{"compound": "double perovskite barium indium tantalate", "system": "(1 1 1) surface, top layer half a layer of In, then BaO₃, from the bulk band edges", "method": "HSE06", "EA [eV]": -0.92}
{"compound": "TaAs", "space_group": "I41md", "system": "neutral Ta vacancy, Ta-rich", "method": "r²SCAN", "formation energy E_f [eV]": 3.12}
{"compound": "GeSb₄S₇", "space_group": "P2₁/m, no. 11", "system": "Ge_Sb–Sb_Ge double antisite, charge: 0", "method": "r²SCAN+rVV10", "formation energy of a pair of neighbouring anti-site defects [eV]": -0.07}
{"compound": "SnMoO2", "space_group": "C2/m", "system": "(001) surface, ending in O over Mo", "method": "r²SCAN+rVV10", "work function Φ [eV]": 5.87}
{"compound": "InGaS₃", "space_group": "C2/m, no. 12", "method": "r²SCAN+rVV10", "energy cost of exfoliation per unit area (ΔE_exf) [meV/Å^2]": 18.1, "exfoliation energy E_exf [meV atom⁻¹]": 42, "monolayer ionization potential [eV]": 7.06, "electron affinity of an isolated layer [eV]": 4.93}
{"compound": "BaP10", "space_group": "Cmc21", "system": "(110) surface, ending in P over P and P", "method": "r²SCAN", "calculated surface electronic gap [eV]": 0.80}
{"compound": "Bi₂Cu₂O₂TeS", "space_group": "P4mm, no. 99", "system": "(1 0 0) surface, top layer BiCuOTe, then BiCuOS and, on the other side, top layer BiCuOS, then BiCuOTe", "method": "r²SCAN", "averaged surface energy E_surf [J/m^2]": 0.46, "mean direction-averaged surface stress (tensile positive) [N/m]": -0.1}
{"compound": "CrB-type manganese monoboride", "system": "dilute oxygen atom occupying a boron lattice site", "method": "r²SCAN", "enthalpy of solution at saturation [eV]": 4.13, "volume change [Å³ per solute atom]": 5.1}